[hybrid DFT (HSE06)] ordered In0.25Ga0.25Al0.5P [P3m1], P3m1 atomic arrangement with 10% mixed pairs (remark: doubtful: it includes the strain energy of another functional's geometry): energy relative to the P3m1 order with 40% unlike pairs = -0.116 meV/atom
[r²SCAN+D3(BJ)] 1T-SnSSe, P3m1 atomic arrangement with 50% mixed pairs: energy relative to the P3m1 order with 40% unlike pairs = 0.832 meV/atom